Simulation summary

Compound & Space group & Case & Functional & Remark & ΔE_f [eV/atom] \\
\hline
Sr2ZrTaO6 & Fm-3m & - & RPA@r²SCAN & - & -3.29 \\
Ga₂CuBa & No. 63 & - & r2SCAN & - & -0.41 \\
Hg₄Mg₄RbCsAs₆ & No. 69 & - & LDA & doubtful: it includes the strain energy of another functional's geometry & -0.44 \\
Bi2In2Sb2Te9 & Cm & sheet, 1 layer & MS1 & doubtful: it includes the strain energy of another functional's geometry & -0.17 \\
BiAgF₄ & No. 109 & - & PBEsol & - & -1.85 \\
TaMo3C2N2 & P-6m2 & - & PET-OMAD-S (machine-learned potential) & - & -0.55 \\
Ni₆CoFe & No. 225 & - & MACE-MPA-0 (machine-learned potential) & - & -0.03 \\
TiHfAsP & No. 187 & - & LDA & doubtful: it includes the strain energy of another functional's geometry & -1.24 \\
SnGa₂Mn₂ & No. 164 & - & PET-OMat-S (machine-learned potential) & - & 0.01 \\
BiCdBaF & No. 129 & - & SevenNet-l3i5+D3(BJ) (machine-learned potential) & - & -1.79 \\
GaAl2N3 & Cc & - & rev-vdW-DF2 & doubtful: it includes the strain energy of another functional's geometry & -1.26 \\
NaLiScSbS4 & P2/m & - & HSE06 & - & -1.30 \\
Ag₃CuPt₈ & No. 115 & - & r2SCAN & doubtful: it includes the strain energy of another functional's geometry & 0.05 \\
PdNi₂Co₂Si₁₀ & No. 44 & - & revTPSS & doubtful: it includes the strain energy of another functional's geometry & -0.46 \\
Sn₂Cu₂As₃Sb & No. 5 & - & vdW-DF2 & doubtful: it includes the strain energy of another functional's geometry & 0.07 \\
AlNi₈ & No. 139 & - & PBEsol & - & -0.18 \\